Relaxed structures from a DFT study of an O vacancy near the interface of amorphous Al2O3 on ZnO(11-20)

They can include metastable forms and reference structures, such as a clean host or a free molecule. Learned potentials proposed many of the starting structures, and made any amorphous part.

A periodic cell (Al100O277Zn128, charge +1, net moment 1 μB), relaxed in HSE06:
505
Lattice="11.2082 10.4233 0 -11.2082 10.4233 0 0 0 24.4161" pbc="T T T"
Zn -3.721 13.125 0.246
Zn 7.572 13.219 0.283
O 7.373 9.8 0.404
O -7.291 7.158 0.527
Zn -1.68 10.368 0.515
O -1.624 12.369 0.489
O -1.701 1.742 0.581
Zn 3.825 5.154 0.606
O 3.874 7.201 0.59
Zn 7.483 7.778 0.588
O -3.642 10.038 0.587
Zn 9.418 10.222 0.614
Zn 3.84 15.591 0.641
O -3.644 4.668 0.747
O -3.621 15.07 0.666
Zn 1.943 18.244 0.715
Zn 1.808 2.633 0.791
O 1.855 4.664 0.777
O -1.729 7.354 0.799
Zn -3.576 7.951 0.827
O -9.269 9.727 0.79
O 2.014 9.886 0.839
O 3.799 12.558 0.844
Zn 1.877 13.044 0.824
O 1.89 15.055 0.755
O -1.764 17.718 0.794
Zn -1.88 5.311 0.891
Zn 1.939 7.996 0.893
Zn -7.536 10.429 0.925
O -7.496 12.453 0.868
Zn -1.86 15.695 0.935
Zn 3.747 10.578 0.987
Zn -0.911 2.535 2.243
O 6.649 7.204 2.238
Zn 6.691 10.499 2.237
O 6.723 12.45 2.186
O -4.518 12.532 2.194
Zn -0.895 12.995 2.231
Zn -4.575 15.598 2.228
O 4.716 4.649 2.273
Zn -4.567 5.247 2.292
Zn -6.395 7.824 2.268
Zn 4.797 7.814 2.337
O -6.36 9.813 2.329
O 10.307 9.78 2.314
O -0.861 9.868 2.28
Zn -10.226 10.386 2.312
Zn -4.506 10.569 2.281
O 4.743 15.079 2.306
O 0.979 1.959 2.381
O -0.829 4.538 2.352
O -4.536 7.239 2.365
Zn -0.782 7.903 2.416
O 4.842 9.797 2.366
Zn 1.008 10.451 2.379
O 1.003 12.432 2.401
Zn -6.374 13.091 2.39
Zn 4.905 13.12 2.416
O -0.806 14.989 2.386
O 1.077 17.617 2.406
Zn -0.78 18.248 2.425
Zn 0.996 5.248 2.504
O 1.063 7.211 2.476
Zn 1.037 15.663 2.454
O 7.579 9.782 3.845
O -1.756 1.966 3.923
O -3.634 4.592 3.935
O -7.322 7.221 3.906
O 3.877 7.198 3.941
Zn 7.588 7.796 3.897
O -3.615 9.828 3.89
Zn -1.749 10.446 3.945
O -1.75 12.425 3.911
O 3.889 12.407 3.944
Zn 7.593 13.039 3.856
Zn -3.619 13.06 3.862
O -3.646 15.04 3.904
Zn 1.985 2.567 3.968
O 2 4.556 4.01
Zn -1.768 5.193 3.986
Zn 3.854 5.214 3.96
O -1.738 7.184 3.981
Zn -3.605 7.844 3.982
O -9.217 9.82 3.952
O 2.002 9.821 3.991
Zn -7.336 10.416 3.955
Zn 3.877 10.425 3.994
Zn 9.444 10.414 3.963
O -7.336 12.405 3.954
Zn 2.01 13.024 3.998
O 2.013 15 4.003
Zn -1.766 15.602 4.012
Zn 3.865 15.665 3.967
O -1.755 17.585 3.985
Zn 2.017 18.271 3.999
Zn 2.017 7.85 4.066
Zn -0.801 2.578 5.538
O 6.69 7.183 5.549
O -6.384 9.785 5.548
Zn -4.515 10.418 5.546
Zn 6.696 10.394 5.519
O -4.511 12.401 5.517
O 6.693 12.377 5.506
Zn -0.794 13 5.546
O 1.069 1.957 5.594
O -0.796 4.56 5.579
O 4.801 4.578 5.564
Zn -4.528 5.202 5.564
Zn 1.071 5.183 5.641
O -4.521 7.184 5.595
O 1.08 7.166 5.648
Zn -6.388 7.807 5.555
Zn -0.793 7.796 5.599
Zn 4.823 7.797 5.583
O -0.804 9.782 5.556
O 4.825 9.772 5.571
O 10.401 9.767 5.56
Zn -10.146 10.4 5.584
Zn 1.064 10.412 5.617
O 1.08 12.39 5.608
Zn -6.382 13.018 5.569
Zn 4.831 13.019 5.574
O -0.792 14.98 5.595
O 4.808 15 5.564
Zn -4.535 15.622 5.551
Zn 1.073 15.616 5.628
O 1.082 17.598 5.605
Zn -0.796 18.209 5.593
O 7.631 9.748 7.132
O -3.573 9.761 7.149
Zn -3.561 12.985 7.146
Zn 7.638 12.977 7.133
O -3.585 14.968 7.146
O -1.702 1.925 7.17
Zn 2.033 2.568 7.196
O -3.576 4.536 7.152
O 2.023 4.547 7.238
Zn -1.706 5.158 7.228
Zn 3.889 5.175 7.214
O -1.706 7.143 7.216
O -7.307 7.161 7.179
O 3.903 7.156 7.199
Zn -3.573 7.783 7.217
Zn 7.632 7.77 7.189
O -9.187 9.759 7.181
O 2.023 9.762 7.206
Zn -7.318 10.391 7.17
Zn -1.704 10.374 7.224
Zn 3.893 10.39 7.194
Zn 9.499 10.367 7.218
O -7.302 12.375 7.182
O -1.691 12.356 7.185
O 3.903 12.371 7.18
Zn 2.032 12.996 7.228
O 2.023 14.976 7.226
Zn -1.71 15.575 7.238
Zn 3.888 15.604 7.202
O -1.71 17.558 7.208
Zn 2.028 18.201 7.229
Zn 2.032 7.782 7.261
O 1.126 1.928 8.827
Zn -0.754 2.522 8.784
O -0.758 4.502 8.832
O 4.83 4.545 8.831
Zn -4.501 5.157 8.769
O 6.726 7.135 8.842
Zn -6.355 7.774 8.796
Zn -0.746 7.754 8.821
Zn 4.856 7.77 8.815
O -6.356 9.75 8.758
O -0.763 9.733 8.842
O 4.851 9.745 8.78
O 10.442 9.72 8.83
Zn 6.728 10.344 8.786
Zn -10.116 10.367 8.81
Zn -4.479 10.357 8.799
Zn 1.099 10.38 8.84
O -4.461 12.342 8.786
O 6.736 12.328 8.768
Zn -0.744 12.943 8.812
Zn -6.322 12.988 8.78
Zn 4.876 12.98 8.782
O -0.766 14.925 8.84
O 4.837 14.962 8.808
Zn -4.504 15.578 8.773
Zn -0.751 18.163 8.814
Zn 1.107 5.142 8.884
O -4.486 7.137 8.856
O 1.124 7.125 8.889
O 1.14 12.362 8.87
Zn 1.101 15.556 8.873
O 1.122 17.544 8.864
O -3.544 4.487 10.33
O -3.557 14.917 10.342
O -1.655 1.816 10.399
Zn 2.115 2.563 10.399
O -7.253 7.116 10.421
O -1.651 7.072 10.425
O 3.963 7.124 10.443
O -9.164 9.709 10.383
O -3.522 9.686 10.369
O 2.052 9.718 10.405
O 7.682 9.669 10.362
Zn -7.313 10.382 10.355
Zn 3.908 10.376 10.392
O -1.628 12.26 10.445
O -7.227 12.371 10.402
O 3.99 12.363 10.41
Zn -3.489 12.935 10.386
Zn 7.699 12.93 10.363
Zn 3.914 15.557 10.441
O -1.655 17.491 10.423
O 2.041 4.544 10.51
Zn -1.671 5.079 10.491
Zn 3.921 5.145 10.481
Zn -3.517 7.719 10.467
Zn 7.686 7.702 10.468
Zn 2.095 7.754 10.477
Zn 9.556 10.242 10.53
Zn 2.118 12.967 10.488
O 2.04 14.961 10.492
Zn -1.678 15.496 10.503
Zn 2.088 18.163 10.456
Zn -1.645 10.263 10.551
O -6.295 9.723 11.899
O 4.932 9.737 11.947
O 1.253 1.788 12.036
Zn -0.637 2.363 11.958
Zn -4.398 5.072 12.017
O 6.809 12.253 12.046
Zn -0.571 12.795 12.015
Zn -4.408 15.511 12.034
O -0.67 4.331 12.071
Zn -0.737 7.619 12.081
Zn -6.323 7.73 12.054
Zn 4.883 7.744 12.084
Zn -10.021 10.211 12.114
Zn -4.405 10.222 12.081
Zn 6.82 10.22 12.071
O 1.312 12.214 12.144
O -4.416 12.259 12.058
Zn -6.31 12.947 12.073
Zn 4.896 12.916 12.086
O -0.681 14.772 12.081
O 4.902 14.943 12.089
O -6.313 14.957 12.141
Zn -0.746 18.027 12.084
O -4.464 7.061 12.236
O 1.228 7.166 12.243
O -0.677 9.603 12.199
Zn 1.211 10.242 12.15
Zn 1.158 15.517 12.227
O 1.224 17.589 12.238
O -0.694 20.018 12.19
Zn 1.163 5.114 12.256
O 6.743 7.076 12.258
O -3.18 4.112 13.128
O -3.188 14.546 13.136
O -1.969 6.492 13.195
O -3.12 9.253 13.176
O 8.075 9.269 13.212
O -8.556 9.429 13.217
O 2.669 9.411 13.218
O -1.986 16.925 13.2
O -7.514 12.024 13.332
O 2.495 4.156 13.406
O 3.763 6.793 13.415
O 9.337 11.945 13.421
O -1.891 11.951 13.419
O 3.738 12.025 13.386
Al -3.434 12.867 13.438
Al 7.784 12.854 13.432
O 2.473 14.594 13.383
O 3.758 17.21 13.399
Al 2.135 2.398 13.51
Al -7.056 10.326 13.472
Al 4.156 10.319 13.532
Al -1.529 4.81 13.627
Al -3.331 7.553 13.57
Al 7.874 7.564 13.6
Al 2.299 7.761 13.592
Al -1.542 15.245 13.647
Al 4.003 15.451 13.598
Al 2.3 18.19 13.579
Al 4.006 5.044 13.689
Al 2.187 12.822 13.749
Al -1.597 9.937 13.89
Al 9.616 9.943 13.895
O 0.263 5.526 14.333
O 0.22 15.971 14.347
O 0.687 2.821 14.402
O -5.655 10.004 14.399
O 0.576 13.3 14.352
O 5.527 9.969 14.497
O -0.08 0.257 14.6
O -0.102 10.686 14.619
Al -0.753 1.949 14.836
O -1.243 8.328 14.799
O -4.364 12.408 14.85
Al -0.805 12.375 14.841
O 6.818 12.396 14.819
O 4.922 14.62 14.836
O -1.232 18.76 14.8
O -6.256 14.605 14.89
O -1.631 3.681 15.036
Al -0.048 7.047 15.138
O 1.37 8.111 15.098
O -1.684 14.135 15.079
O 1.391 18.546 15.097
Al -0.032 17.496 15.15
Al 1.35 4.316 15.338
O -3.673 7.338 15.317
Al 1.287 14.765 15.289
O 7.574 7.33 15.368
Al -4.4 10.66 15.353
Al 6.806 10.666 15.394
O -2.637 10.348 15.513
O 8.578 10.348 15.546
O 2.855 5.562 15.66
Al 1 9.847 15.709
Al -10.189 9.869 15.72
O 2.442 10.771 15.72
O 2.755 15.959 15.679
O -8.773 10.803 15.84
O 2.515 13.399 15.768
Al 6.162 13.636 15.923
Al -5.021 13.617 15.978
O 2.472 3.079 16.116
O -4.332 4.853 16.211
Al -2.216 7.84 16.245
Al 3.788 14.558 16.241
Al 3.845 4.132 16.326
O -6.225 7.693 16.313
O -4.339 15.265 16.328
Al -2.175 18.306 16.268
Al -4.881 6.525 16.401
O 5.034 7.676 16.387
Al 6.389 6.532 16.472
O -1.036 1.846 16.598
O -0.903 6.691 16.632
O -1.078 12.253 16.595
O -0.878 17.121 16.643
Al -1.214 3.606 16.752
O 0.334 4.451 16.827
Al 3.181 11.917 16.84
Al -1.238 14.01 16.781
Al -8.043 11.972 16.949
O -6.491 13.051 16.919
O 4.661 13.09 16.905
O 0.362 14.798 16.864
Al 3.485 6.728 16.996
O -4.862 10.429 17.028
Al 3.45 17.151 16.958
O 6.365 10.474 17.085
Al -1.726 10.612 17.062
Al 9.486 10.663 17.087
O -0.101 9.748 17.221
O -0.126 20.159 17.193
O 7.275 13.18 17.323
O -3.926 13.157 17.417
O 4.55 15.779 17.445
O 4.527 5.338 17.564
Al -6.194 9.107 17.607
O 1.761 6.787 17.72
O -2.487 8.78 17.684
O 8.735 8.766 17.739
Al 5.054 9.111 17.651
O 1.739 17.221 17.705
O 3.961 10.478 17.845
Al -3.78 4.577 17.879
O -7.234 10.499 17.92
Al 0.187 5.926 17.959
O -3.992 6.548 17.975
Al -3.789 14.96 17.993
Al 0.195 16.336 17.962
O -2.019 4.416 18.122
O -2.004 14.891 18.145
O -4.034 16.97 18.096
Al -4.17 11.602 18.172
Al 7.04 11.703 18.203
O -7.352 7.885 18.376
O 3.873 7.893 18.434
O 2.164 12.02 18.415
O -2.502 11.144 18.593
O 8.695 11.196 18.603
O -8.983 12.08 18.604
Al -3.605 8.04 18.848
O 2.79 14.572 18.849
Al -0.116 19.466 18.844
Al 7.608 8.065 18.904
Al -0.109 9.083 18.89
Al 4.512 14.917 19.011
O -0.488 7.353 19.132
Al 2.334 7.653 19.14
O -5.071 9.01 19.112
Al 1.343 13.475 19.073
O -0.472 17.732 19.147
Al 2.34 18.078 19.12
O 2.866 4.205 19.163
Al 4.556 4.633 19.191
O 6.165 9.082 19.182
Al -8.364 10.551 19.235
Al 2.847 10.564 19.171
O 6.267 14.617 19.206
Al 1.374 3.109 19.267
O -9.584 9.249 19.277
O 1.636 9.261 19.309
O -0.34 12.855 19.299
O 0.373 4.76 19.354
O -4.932 14.562 19.376
O 0.425 15.191 19.392
O -0.292 2.399 19.452
Al -1.23 3.956 19.716
Al -1.217 14.406 19.715
O -4.906 11.723 19.837
O 6.277 11.945 19.855
Al -1.506 11.748 20.029
Al 9.687 11.705 20.09
O -0.796 10.04 20.241
O 10.372 9.964 20.169
O -2.59 13.226 20.222
O -2.562 2.795 20.295
Al -5.5 10.13 20.415
Al 5.749 10.311 20.425
O 2.158 6.695 20.531
O -3.042 7.715 20.482
O 8.214 7.662 20.521
Al -4.292 13.281 20.489
Al 6.975 13.579 20.475
O 2.191 17.077 20.48
Al -1.387 6.963 20.628
O 3.933 10.338 20.637
Al 2.316 15.234 20.621
O -7.285 10.209 20.683
Al -1.291 17.396 20.688
Al 2.435 4.893 20.848
O 1.776 13.459 20.848
O 4.188 15.162 20.755
O 4.318 5.072 20.944
O -1.726 5.241 20.877
O -1.606 15.652 20.953
O 1.747 3.17 21.063
O -4.331 4.384 21.787
O -0.184 7.576 21.793
O -4.576 9.605 21.833
O 6.638 9.902 21.845
O -0.086 18.242 21.762
Al -0.303 20.362 21.911
O -1.093 1.168 21.958
Al 7.329 7.233 22.037
Al -0.329 10.161 21.992
O -9.811 10.575 21.966
O -0.959 11.854 21.956
O -4.214 15.89 21.974
O -5.764 6.85 22.126
Al -4.111 7.769 22.1
O 1.424 10.622 22.052
Al -5.704 15.012 22.112
Al 5.284 15.517 22.067
Al 1.591 17.481 22.13
Al 1.6 7.192 22.163
Al 1.67 12.421 22.203
Al 1.636 1.934 22.251
Al -8.084 10.063 22.337
Al 3.192 10.188 22.306
O 1.787 15.676 22.321
Al -2.546 4.967 22.457
O 1.951 5.41 22.51
O 3.007 8.337 22.526
Al -2.487 15.366 22.523
O -8.329 8.222 22.607
O -7.913 11.939 22.724
O 3.354 12.023 22.706
O -2.736 6.793 22.776
O -2.83 13.659 22.829
O -2.322 17.245 22.815
O -2.364 3.369 23.12
O 6.12 7.601 23.28
Al -1.175 13.07 23.314
Al -1.112 2.235 23.372
Al -6.639 7.892 23.418
O -1.058 9.332 23.379
Al -0.997 7.447 23.513
Al 6.352 10.416 23.466
O 0.797 13.226 23.526
O 4.604 14.658 23.481
O -0.963 19.798 23.494
O 0.651 2.569 23.584
O -0.846 5.397 23.601
Al 4.442 8.064 23.573
O -6.713 9.761 23.571
Al -4.861 10.104 23.61
O -6.491 14.459 23.57
O -0.928 15.017 23.627
Al -0.9 18.042 23.605
O 4.601 9.859 23.66
O -5.111 11.905 23.703
O 6.142 12.162 23.664
Al -6.675 12.686 23.72
Al 4.546 12.906 23.676
Al 0.851 15.277 23.725
O -4.83 8.216 23.814
Al 0.881 5.305 23.858
O 0.887 7.153 23.943
O 0.702 17.234 23.898
